Calculated properties

Formula	Space group	Case	Method	Result
Sr2RuHgO6	C2/m	cell parameters taken from Sr2RuZnO6	MACE-MPA-0 (machine-learned potential)	lowest optical-branch frequency at the BZ center (negative for an imaginary mode) -82.09 cm⁻¹
CoCu5	P4/mmm	under uniaxial strain of +2.25% in the [001] direction, other dimensions fixed	PET-OMat-S (machine-learned potential)	lowest optical-branch frequency at the BZ center (negative for an imaginary mode) 79.45 cm⁻¹
zinc cyanamide (ZnCN2)	R-3m	-	PBEsol	lowest optical-branch frequency at the BZ center (negative for an imaginary mode) 178.0 cm⁻¹; ⟨ε∞⟩ 5.012; direction-averaged n(0) 2.239; signed birefringence (nε − nω) 0.869
WMoPt2	P4/mmm	-	PET-OMAD-S (machine-learned potential)	lowest optical-branch frequency at the BZ center (negative for an imaginary mode) 84.48 cm⁻¹